DFT-r2SCAN gives an O atom (neighbours Ga at 1.78 Å (which has 3 O), Ga at 1.88 Å (5 O), Ga at 2.01 Å (5 O); 2.45 Å from the defect) at an O vacancy holding one H (charge +1; as H on metal; the missing O was bonded to 2 Ga; nearest metals Ga at 1.8 Å, Ga at 2.0 Å, Ga at 2.7 Å, In at 3.3 Å and In at 3.6 Å) in amorphous InGaO_x (In/Ga = 1/2) (remark: not checked against measurements; a learned potential made the glass; without the cell's charged background, about 0.2 eV higher per unit of positive charge; with the core hole its sign may differ) an O 1s binding energy shift without final-state effects, relative to the O average in the defect-free film of 0.17 eV and a ΔEB(O 1s, initial state) with respect to the same site in the defect-free cell of 0.36 eV.

DFT-r2SCAN gives an O atom (bonded to 1 In and 2 Ga; 3.63 Å from the defect) at an O vacancy holding one H (charge -1; as H on metal; the missing O was bonded to 1 In and 3 Ga; nearest metals Ga at 1.8 Å, Ga at 2.0 Å, In at 2.5 Å, Ga at 2.5 Å and Ga at 3.1 Å) in amorphous In-Ga-Zn oxide (In:Ga:Zn = 1:4:1) (remark: not checked against measurements; a learned potential made the glass; metals trap two of the electrons, and in HSE06 such forms are almost never as stable as charge +1; without the cell's charged background, about 0.2 eV higher per unit of positive charge; with the core hole its sign may differ) an O 1s binding energy shift without final-state effects, relative to the O average in the defect-free film of -0.36 eV and a ΔEB(O 1s, initial state) with respect to the same site in the defect-free cell of 0.19 eV.

DFT-r2SCAN gives an O atom (bonded to 3 Ga; 2.64 Å from the defect) at interstitial H (charge -1; as H on metal; nearest metals Ga at 1.5 Å, Zn at 2.1 Å, Ga at 2.7 Å, Zn at 2.9 Å and Ga at 3.1 Å) in amorphous Ga-Zn oxide (Ga:Zn = 1:1) (remark: not checked against measurements; a learned potential made the glass; usually not the lowest form at this charge; includes a lasting rearrangement of the glass; without the cell's charged background, about 0.2 eV higher per unit of positive charge; with the core hole its sign may differ) an O 1s binding energy shift without final-state effects, relative to the O average in the defect-free film of -0.18 eV and a ΔEB(O 1s, initial state) with respect to the same site in the defect-free cell of -0.50 eV.

DFT-r2SCAN gives an O atom (bonded to 1 Ga and 2 Zn; 3.74 Å from the defect) at interstitial H (charge -1; as a hydroxyl; nearest metals Zn at 2.3 Å, Zn at 2.4 Å, In at 3.0 Å, Ga at 3.0 Å and In at 3.0 Å) in melt-quenched amorphous InGaZnO4 (quench rate 270 K/ps) (remark: not checked against measurements; a learned potential made the glass; metals trap two of the electrons, and in HSE06 such forms are almost never as stable as charge +1; without the cell's charged background, about 0.2 eV higher per unit of positive charge; with the core hole its sign may differ) an O 1s binding energy shift without final-state effects, relative to the O average in the defect-free film of -0.35 eV and a ΔEB(O 1s, initial state) with respect to the same site in the defect-free cell of 0.17 eV.

DFT-r2SCAN predicts that an O atom (bonded to 1 In and 3 Zn; 2.94 Å from the defect) at an O vacancy with one H 3.7 Å away (charge -1; as H on metal; the missing O was bonded to 2 In and 2 Zn; the metals nearest to the vacant site are Zn at 1.8 Å, In at 2.0 Å, Zn at 2.3 Å, In at 2.7 Å and In at 3.4 Å) in amorphous multicomponent oxide with In, Ga and Zn cations in a mole ratio of 5:1:6 (remark: not checked against measurements; a learned potential made the glass; it may ionize in a larger cell; metals trap two of the electrons, and in HSE06 such forms are almost never as stable as charge +1; without the cell's charged background, about 0.2 eV higher per unit of positive charge; with the core hole its sign may differ) has an O 1s binding energy shift without final-state effects, relative to the O average in the defect-free film of -0.34 eV and a ΔEB(O 1s, initial state) with respect to the same site in the defect-free cell of -0.47 eV.

DFT-r2SCAN gives an O atom (bonded to 2 In and 1 Ga; 3.99 Å from the defect) at an O vacancy holding one H (charge +1; as H on metal; the missing O was bonded to 4 In; nearest metals In at 2.2 Å, In at 2.2 Å, In at 2.5 Å, In at 2.6 Å and Ga at 3.6 Å) in amorphous InGaO_x (In/Ga = 2/1) (remark: not checked against measurements; a learned potential made the glass; without the cell's charged background, about 0.2 eV higher per unit of positive charge; with the core hole its sign may differ) an O 1s binding energy shift without final-state effects, relative to the O average in the defect-free film of -0.53 eV and a ΔEB(O 1s, initial state) with respect to the same site in the defect-free cell of 0.01 eV.

DFT-r2SCAN gives an O atom (bonded to 4 Zn; 3.48 Å from the defect) at an O vacancy holding one H (charge +1; as H on metal; the missing O was bonded to 4 Zn; nearest metals Zn at 1.9 Å, Zn at 2.0 Å, Zn at 2.1 Å, Zn at 3.1 Å and Zn at 3.1 Å) in amorphous InZnO_x (In/Zn = 1/5) (remark: not checked against measurements; a learned potential made the glass; without the cell's charged background, about 0.2 eV higher per unit of positive charge; with the core hole its sign may differ) an O 1s binding energy shift without final-state effects, relative to the O average in the defect-free film of -0.37 eV and a ΔEB(O 1s, initial state) with respect to the same site in the defect-free cell of -0.33 eV.

DFT-r2SCAN predicts that an O atom (bonded to 1 Ga and 2 Zn; 3.92 Å from the defect) at interstitial H (charge -1; as a hydroxyl; nearest metals Zn at 2.2 Å, Zn at 2.4 Å, Zn at 2.5 Å, Zn at 2.6 Å and Zn at 2.7 Å) in amorphous Ga-Zn oxide (Ga:Zn = 1:2) (remark: not checked against measurements; a learned potential made the glass; metals trap two of the electrons, and in HSE06 such forms are almost never as stable as charge +1; includes a lasting rearrangement of the glass; without the cell's charged background, about 0.2 eV higher per unit of positive charge; with the core hole its sign may differ) has an O 1s binding energy shift without final-state effects, relative to the O average in the defect-free film of -0.13 eV and a ΔEB(O 1s, initial state) with respect to the same site in the defect-free cell of -0.04 eV.

DFT-r2SCAN gives an O atom (bonded to 2 In and 1 Zn; 2.43 Å from the defect) at an O vacancy holding two H (charge +2; as one H on metal and a hydroxyl; the missing O was bonded to 2 In and 1 Ga; nearest metals Ga at 1.8 Å, In at 2.1 Å, In at 2.5 Å, Ga at 2.9 Å and Zn at 3.1 Å) in amorphous multicomponent oxide with In, Ga and Zn cations in a mole ratio of 2:3:1 (remark: not checked against measurements; a learned potential made the glass; without the cell's charged background, about 0.2 eV higher per unit of positive charge; with the core hole its sign may differ) an O 1s binding energy shift without final-state effects, relative to the O average in the defect-free film of 0.10 eV and a ΔEB(O 1s, initial state) with respect to the same site in the defect-free cell of 0.47 eV.

DFT-r2SCAN predicts that an O atom (bonded to 3 Ga; 3.78 Å from the defect) at an O vacancy (charge +2; the missing O was bonded to 2 Ga and 1 Zn; nearest metals Ga at 2.1 Å, Ga at 2.5 Å, Zn at 2.6 Å, Ga at 2.9 Å and Ga at 3.3 Å) in amorphous Ga-Zn oxide (Ga:Zn = 5:1) (remark: not checked against measurements; a learned potential made the glass; includes a lasting rearrangement of the glass; without the cell's charged background, about 0.2 eV higher per unit of positive charge; with the core hole its sign may differ) has an O 1s binding energy shift without final-state effects, relative to the O average in the defect-free film of 0.05 eV and a ΔEB(O 1s, initial state) with respect to the same site in the defect-free cell of 0.26 eV.

DFT-r2SCAN predicts that an O atom (bonded to 3 Ga; 2.75 Å from the defect) at interstitial H (charge -1; as H on metal; nearest metals Ga at 1.5 Å, Ga at 2.2 Å, Ga at 2.6 Å, Ga at 3.2 Å and Ga at 3.3 Å) in amorphous InGaO_x (In/Ga = 1/5) (remark: not checked against measurements; a learned potential made the glass; usually not the lowest form at this charge; without the cell's charged background, about 0.2 eV higher per unit of positive charge; with the core hole its sign may differ) has an O 1s binding energy shift without final-state effects, relative to the O average in the defect-free film of 0.03 eV and a ΔEB(O 1s, initial state) with respect to the same site in the defect-free cell of 0.16 eV.

DFT-r2SCAN predicts that an O atom (bonded to 1 Ga and 2 Zn; 2.37 Å from the defect) at an O vacancy holding one H (charge +1; as H on metal; the missing O was bonded to 2 Ga and 2 Zn; nearest metals Ga at 1.7 Å, Ga at 2.2 Å, Zn at 2.5 Å, Zn at 2.5 Å and Zn at 2.9 Å) in amorphous GaZnO_x (Ga/Zn = 2/1) (remark: not checked against measurements; a learned potential made the glass; without the cell's charged background, about 0.2 eV higher per unit of positive charge; with the core hole its sign may differ) has an O 1s binding energy shift without final-state effects, relative to the O average in the defect-free film of -0.11 eV and a ΔEB(O 1s, initial state) with respect to the same site in the defect-free cell of 0.52 eV.

DFT-r2SCAN predicts that an O atom (bonded to 2 In and 2 Zn; 3.56 Å from the defect) at an O vacancy holding two H (charge 0; as two H on metals; the missing O was bonded to 3 In and 1 Zn; nearest metals Zn at 1.9 Å, In at 2.1 Å, In at 2.2 Å, In at 2.8 Å and In at 3.0 Å) in amorphous In-Zn oxide (In:Zn = 1:1) (remark: not checked against measurements; a learned potential made the glass; with the core hole its sign may differ) has an O 1s binding energy shift without final-state effects, relative to the O average in the defect-free film of 0.39 eV and a ΔEB(O 1s, initial state) with respect to the same site in the defect-free cell of 0.06 eV.

DFT-r2SCAN predicts that an O atom (of a hydroxyl; neighbours Zn at 1.96 Å (which has 4 O), Zn at 2.01 Å (4 O); H at 0.969 Å; 0.97 Å from the defect) at interstitial H (charge -1; as a hydroxyl; nearest metals Ga at 2.3 Å, Zn at 2.3 Å, Zn at 2.6 Å, Zn at 2.7 Å and Zn at 2.8 Å) in amorphous multicomponent oxide with In, Ga and Zn cations in a mole ratio of 1:3:6 (remark: not checked against measurements; a learned potential made the glass; metals trap two of the electrons, and in HSE06 such forms are almost never as stable as charge +1; without the cell's charged background, about 0.2 eV higher per unit of positive charge; with the core hole its sign may differ) has an O 1s binding energy shift without final-state effects, relative to the O average in the defect-free film of -0.24 eV and a ΔEB(O 1s, initial state) with respect to the same site in the defect-free cell of -0.43 eV.

DFT-r2SCAN predicts that an O atom (bonded to 4 In; 3.21 Å from the defect) at interstitial H (charge +1; as a hydroxyl; nearest metals Zn at 2.5 Å, In at 2.6 Å, In at 2.7 Å, In at 3.1 Å and Zn at 3.1 Å) in amorphous InZnO_x (In/Zn = 2/1) (remark: not checked against measurements; a learned potential made the glass; includes a lasting rearrangement of the glass; without the cell's charged background, about 0.2 eV higher per unit of positive charge; with the core hole its sign may differ) has an O 1s binding energy shift without final-state effects, relative to the O average in the defect-free film of 0.13 eV and a ΔEB(O 1s, initial state) with respect to the same site in the defect-free cell of -0.07 eV.

DFT-r2SCAN gives an O atom (bonded to 3 In and 1 Zn; 3.21 Å from the defect) at an O vacancy (charge +2; the missing O was bonded to 3 In; nearest metals In at 2.3 Å, In at 2.5 Å, In at 2.8 Å, In at 3.2 Å and In at 3.2 Å) in amorphous InZnO_x (In/Zn = 5/1) (remark: not checked against measurements; a learned potential made the glass; without the cell's charged background, about 0.2 eV higher per unit of positive charge; with the core hole its sign may differ) an O 1s binding energy shift without final-state effects, relative to the O average in the defect-free film of 1.09 eV and a ΔEB(O 1s, initial state) with respect to the same site in the defect-free cell of 0.22 eV.

DFT-r2SCAN predicts that an O atom (bonded to 1 In, 2 Ga and 1 Zn; 3.36 Å from the defect) at an O vacancy holding one H (charge -1; as H on metal; the missing O was bonded to 1 In and 2 Zn; nearest metals Zn at 1.7 Å, Zn at 1.9 Å, In at 2.3 Å, Ga at 3.3 Å and Ga at 3.7 Å) in amorphous multicomponent oxide with In, Ga and Zn cations in a mole ratio of 1:2:1 (remark: not checked against measurements; a learned potential made the glass; metals trap two of the electrons, and in HSE06 such forms are almost never as stable as charge +1; without the cell's charged background, about 0.2 eV higher per unit of positive charge; with the core hole its sign may differ) has an O 1s binding energy shift without final-state effects, relative to the O average in the defect-free film of 0.60 eV and a ΔEB(O 1s, initial state) with respect to the same site in the defect-free cell of 0.02 eV.

DFT-r2SCAN gives an O atom (bonded to 4 In; 2.60 Å from the defect) at interstitial H (charge -1; as H on metal; nearest metals In at 1.9 Å, In at 1.9 Å, In at 2.4 Å, In at 3.1 Å and In at 3.2 Å) in amorphous InGaO_x (In/Ga = 3/1) (remark: not checked against measurements; a learned potential made the glass; usually not the lowest form at this charge; without the cell's charged background, about 0.2 eV higher per unit of positive charge; with the core hole its sign may differ) an O 1s binding energy shift without final-state effects, relative to the O average in the defect-free film of -0.32 eV and a ΔEB(O 1s, initial state) with respect to the same site in the defect-free cell of -0.15 eV.

DFT-r2SCAN predicts that an O atom (bonded to 4 Zn; 3.43 Å from the defect) at an O vacancy holding two H (charge +2; as one H on metal and a hydroxyl; the missing O was bonded to 2 Ga and 1 Zn; nearest metals Ga at 1.7 Å, Zn at 2.0 Å, Ga at 2.9 Å, Zn at 3.0 Å and Ga at 3.3 Å) in amorphous GaZnO_x (Ga/Zn = 1/5) (remark: not checked against measurements; a learned potential made the glass; without the cell's charged background, about 0.2 eV higher per unit of positive charge; with the core hole its sign may differ) has an O 1s binding energy shift without final-state effects, relative to the O average in the defect-free film of 0.39 eV and a ΔEB(O 1s, initial state) with respect to the same site in the defect-free cell of 0.45 eV.

DFT-r2SCAN predicts that an O atom (bonded to 3 In and 1 Zn; 2.78 Å from the defect) at an O vacancy with one H 2.2 Å away (charge -1; as H on metal; the missing O was bonded to 3 In and 1 Ga; the metals nearest to the vacant site are Ga at 1.6 Å, In at 2.2 Å, In at 2.5 Å, In at 2.5 Å and Ga at 3.4 Å) in amorphous multicomponent oxide with In, Ga and Zn cations in a mole ratio of 2:1:2 (remark: not checked against measurements; a learned potential made the glass; it may ionize in a larger cell; metals trap two of the electrons, and in HSE06 such forms are almost never as stable as charge +1; without the cell's charged background, about 0.2 eV higher per unit of positive charge; with the core hole its sign may differ) has an O 1s binding energy shift without final-state effects, relative to the O average in the defect-free film of 0.27 eV and a ΔEB(O 1s, initial state) with respect to the same site in the defect-free cell of 0.11 eV.

DFT-r2SCAN gives an O atom (bonded to 4 In; 2.67 Å from the defect) at interstitial H (charge -1; as H on metal; nearest metals Zn at 1.6 Å, In at 2.4 Å, Ga at 2.9 Å, In at 3.0 Å and In at 3.0 Å) in amorphous multicomponent oxide with In, Ga and Zn cations in a mole ratio of 4:1:1 (remark: not checked against measurements; a learned potential made the glass; usually not the lowest form at this charge; without the cell's charged background, about 0.2 eV higher per unit of positive charge; with the core hole its sign may differ) an O 1s binding energy shift without final-state effects, relative to the O average in the defect-free film of 0.06 eV and a ΔEB(O 1s, initial state) with respect to the same site in the defect-free cell of -0.11 eV.

DFT-r2SCAN predicts that an O atom (bonded to 2 In and 1 Zn; to 2 In and 2 Zn without the defect; 2.53 Å from the defect) at an O vacancy holding one H (charge +1; as H on metal; the missing O was bonded to 1 In, 1 Ga and 2 Zn; nearest metals Ga at 1.9 Å, Zn at 2.3 Å, In at 2.5 Å, Zn at 2.6 Å and Ga at 3.2 Å) in amorphous In-Ga-Zn oxide (In:Ga:Zn = 3:2:1) (remark: not checked against measurements; a learned potential made the glass; includes a lasting rearrangement of the glass; without the cell's charged background, about 0.2 eV higher per unit of positive charge; with the core hole its sign may differ) has an O 1s binding energy shift without final-state effects, relative to the O average in the defect-free film of -0.18 eV and a ΔEB(O 1s, initial state) with respect to the same site in the defect-free cell of -0.06 eV.

DFT-r2SCAN gives an O atom (bonded to 2 In and 1 Zn; to 3 In and 1 Zn without the defect; 3.88 Å from the defect) at interstitial H (charge +1; as a hydroxyl; nearest metals Zn at 2.4 Å, Zn at 2.4 Å, In at 2.7 Å, In at 2.9 Å and Ga at 3.0 Å) in amorphous multicomponent oxide with In, Ga and Zn cations in a mole ratio of 3:1:1 (remark: not checked against measurements; a learned potential made the glass; without the cell's charged background, about 0.2 eV higher per unit of positive charge; with the core hole its sign may differ) an O 1s binding energy shift without final-state effects, relative to the O average in the defect-free film of -0.31 eV and a ΔEB(O 1s, initial state) with respect to the same site in the defect-free cell of -0.10 eV.

DFT-r2SCAN predicts that an O atom (bonded to 1 In, 1 Ga and 1 Zn; 3.58 Å from the defect) at an O vacancy (charge +2; the missing O was bonded to 2 In and 2 Zn; nearest metals Zn at 2.4 Å, In at 2.6 Å, Zn at 2.6 Å, In at 2.7 Å and In at 3.3 Å) in amorphous multicomponent oxide with In, Ga and Zn cations in a mole ratio of 5:1:3 (remark: not checked against measurements; a learned potential made the glass; includes a lasting rearrangement of the glass; without the cell's charged background, about 0.2 eV higher per unit of positive charge; with the core hole its sign may differ) has an O 1s binding energy shift without final-state effects, relative to the O average in the defect-free film of 0.49 eV and a ΔEB(O 1s, initial state) with respect to the same site in the defect-free cell of 0.01 eV.